DFT results

Compound  Case  Functional  Remark  Segregation energy from a substitutional site in bulk Mo (negative if bound) [eV]
Ir at the Σ19 (116)[1-10] symmetric tilt grain boundary in bcc Mo  substituting for Mo 1.6 Å from the boundary plane, one solute atom per 0.61 nm²  r2SCAN  this method missed its lab check  -0.78